First-principles data

WSnLiNaN4 (space group I-4, #82) | r2SCAN+rVV10 | modulus of elasticity in shear 44 GPa | modulus of elasticity 113 GPa
RbF (space group P63/mmc) | a fit to the RPA's screening (on r2SCAN's bands) | range-separation parameter 1.39 Å⁻¹
Ga2Mo (space group Fddd, #70) | PBE0 | total magnetic moment per atom 0.00 μ_B/atom
Cd4TeSeS2 (space group I-42m), P on S's site | the study of a defect (r2SCAN+rVV10, against HSE06's band edges, with one trapped carrier's self-interaction removed) | defect formation energy at mid-gap under the most favorable growth conditions 0.88 eV
Ti2HfO6 (space group P-31m, #162) | r2SCAN | modulus of elasticity in shear 121 GPa | modulus of elasticity 309 GPa
BaCa2Ru2O7 (space group P42/mnm) | r2SCAN+rVV10 (remark: the magnetic order is undecided) | total magnetic moment per atom 0.33 μ_B/atom
Rb2GeBr4 (space group Pnma) | r2SCAN | signed distance to the hull of all other phases (positive above) 15 meV/atom
Al12Ba3S20 (space group P21, #4) | r2SCAN | modulus of elasticity in shear 20 GPa | modulus of elasticity 51 GPa
Ag2In2SeS3 (space group C2) | r2SCAN+rVV10 | V/N 25.0 Å^3/atom
In7Cl9 (space group Pa-3) | r2SCAN+rVV10 (on a learned potential's structures, which DFT didn't relax again where its forces were small, with any size correction from that potential's own relaxations) (remark: here with no correction for the supercell's size) | chlorine vacancy migration energy for three-dimensional diffusion 0.64 eV
Ga5AlB6O18 (space group P-3, #147) | r2SCAN | modulus of elasticity in shear 122 GPa | modulus of elasticity 309 GPa
Al10GaZn8KS24 (space group P1, #1), (100) surface plane | r2SCAN | surface formation energy 0.61 J/m^2
Ru2Tm3La2 (space group P-1, #2), (2-10) surface plane | PBEsol | E_vac − EF 3.03 eV
SrTi3O7 (space group P21/m), interstitial H | r2SCAN, against HSE06's band edges | defect donor level below the conduction band edge 0.77 eV | deepest defect level measured from the nearest band edge 0.77 eV | formation energy of interstitial H⁺ with the Fermi level at the valence band maximum (H2 gas reference) -2.29 eV
MoFeO4 (space group P2/c, #13) | r2SCAN+U | formation enthalpy -1.85 eV atom⁻¹; vs lab value: MoFeO4 (phase not stated): formation enthalpy = -257.5 kcal/mol (298 K)
La5Au2Bi3Sb2 (space group P-3m1) | r2SCAN+D4 | total magnetic moment per atom 0.00 μ_B/atom
Ti2HfSbN2 (space group P63/mmc, #194) | r2SCAN | formation enthalpy -1.36 eV atom⁻¹
Pd3Ta (space group Pmmn, #59), (012) surface plane | r2SCAN | E_vac − EF 4.75 eV
ZrCs2O3 (space group Cmce, #64) | r2SCAN+rVV10 | density ρ 4.65 g/cm³ | cohesion energy 5.32 eV atom⁻¹; vs lab value: ZrCs2O3 (orthorhombic, Cmcm): density = 5.2 g/cm³ (theoretical (X-ray) density)
Heusler AlPt2Sc | r2SCAN | computed energy gap 0.00 eV
Nb8LiO16 (space group P-1, #2) | r2SCANh (remark: the magnetic order is undecided) | total magnetic moment per atom 0.04 μ_B/atom
IrRuY2 (space group Pmma, #51), (001) surface plane | r2SCAN | r2SCAN molecular adsorption energy of CH4 -0.14 eV
Cu4Mg4NiO9 (space group C2/m) | HSE06 | min(E_non-FM) − EFM -70 meV per magnetic atom
Ti29N30 (space group P-1, #2) | r2SCAN | modulus of elasticity in shear 199 GPa | modulus of elasticity 485 GPa
Cu3Au-type Cu3Pt | r2SCAN | V/N 12.5 Å^3/atom
CuSiO3 (space group P4/mbm, #127), (410) surface plane | r2SCAN+U+rVV10 (remark: may be polar) | surface formation energy 0.26 J/m^2
MgNi7Si4O16 (space group R-3m) | r2SCAN+U | formation enthalpy -2.19 eV atom⁻¹
TiO2 (space group P21/c, #14) | HSE06 | computed energy gap 3.92 eV; vs lab value: TiO2 (phase not stated): band gap = 3.1 eV (approximate)
TaTh2BiO8 (space group I-42m, #121) | r2SCAN | B0 132 GPa
MoTaThO6 (space group Pna21, #33), gap: HSE06, wavelength: 589, thickness: 500 | r2SCAN+U+rVV10 with independent particles and HSE06's gap | spread in the absorption edge across light polarizations 0.12 eV | linear absorption coefficient at a wavelength of 589 nm 0.00 per μm | photovoltaic efficiency limit for an absorber thickness of 500 nm 4.3 % | IPA optical dielectric constant 5.06 | νd 15.8
NiCo7 (space group P-6m2, #187) | r2SCAN | total magnetic moment per atom 1.64 μ_B/atom
BiIrSb (space group P21/c, #14) | r2SCAN+rVV10 | B0 120 GPa